DFT results

Task: estimate the GGA-PBEsol result for Ta2ZrN3 (P-62c, #190).
Answer: single-crystal elastic constant C33 612.3 GPa, single-crystal elastic constant C44 170.0 GPa, Voigt-Reuss-Hill Poisson ratio ν_VRH 0.252, longitudinal sound velocity v_l (polycrystalline) 6.637 km s⁻¹, transverse wave speed c_T in a polycrystalline solid 3.820 km s⁻¹ and Debye temperature from elastic wave velocities 555.1 K

Task: estimate the GGA-PBEsol result for YMoC2 (P63/mmc).
Answer: single-crystal elastic constant C33 402.5 GPa, single-crystal elastic constant C44 134.8 GPa, Voigt-Reuss-Hill Poisson ratio ν_VRH 0.265, longitudinal sound velocity v_l (polycrystalline) 7.563 km s⁻¹, transverse wave speed c_T in a polycrystalline solid 4.277 km s⁻¹ and Debye temperature from elastic wave velocities 615.1 K

Q: What does GGA-PBEsol give for Ca2TeCl2 (P-3m1)?
A: The single-crystal elastic constant C33 is 38.63 GPa, the single-crystal elastic constant C44 is 30.57 GPa, the Voigt-Reuss-Hill Poisson ratio ν_VRH is 0.317, the longitudinal sound velocity v_l (polycrystalline) is 4.222 km s⁻¹, the transverse wave speed c_T in a polycrystalline solid is 2.188 km s⁻¹ and the Debye temperature from elastic wave velocities is 242.5 K.

Task: estimate the GGA-PBEsol result for Cs2BiOF5 (I4mm, #107).
Answer: single-crystal elastic constant C33 15.60 GPa, single-crystal elastic constant C44 4.44 GPa, Voigt-Reuss-Hill Poisson ratio ν_VRH 0.324, longitudinal sound velocity v_l (polycrystalline) 1.911 km s⁻¹, transverse wave speed c_T in a polycrystalline solid 0.976 km s⁻¹ and Debye temperature from elastic wave velocities 115.2 K

Q: What does GGA-PBEsol give for ScZrRh6 (P4/mmm, #123)?
A: The single-crystal elastic constant C33 is 317.6 GPa, the single-crystal elastic constant C44 is 149.9 GPa, the Voigt-Reuss-Hill Poisson ratio ν_VRH is 0.289, the longitudinal sound velocity v_l (polycrystalline) is 5.915 km s⁻¹, the transverse wave speed c_T in a polycrystalline solid is 3.223 km s⁻¹ and the Debye temperature from elastic wave velocities is 436.9 K.

Task: estimate the GGA-PBEsol result for MoSiC2 (P3m1, #156).
Answer: single-crystal elastic constant C33 477.3 GPa, single-crystal elastic constant C44 61.53 GPa, Voigt-Reuss-Hill Poisson ratio ν_VRH 0.336, longitudinal sound velocity v_l (polycrystalline) 7.962 km s⁻¹, transverse wave speed c_T in a polycrystalline solid 3.959 km s⁻¹ and Debye temperature from elastic wave velocities 588.5 K

Task: estimate the rVV10 result for HfNbSe2Te2 (P-3m1).
Answer: single-crystal elastic constant C33 46.18 GPa, single-crystal elastic constant C44 13.68 GPa and Voigt-Reuss-Hill Poisson ratio ν_VRH 0.232

Task: estimate the GGA-PBEsol result for Ca2RuGa3 (R-3m, #166).
Answer: single-crystal elastic constant C33 172.2 GPa, single-crystal elastic constant C44 60.34 GPa, orientationally averaged unscreened plasma frequency 4.049 eV, ω_p (basal plane) 4.200 eV, bare c-axis plasma frequency ω_p,c 3.729 eV and bulk resistivity × MFP, directional mean 14.14 10⁻¹⁶ Ω m²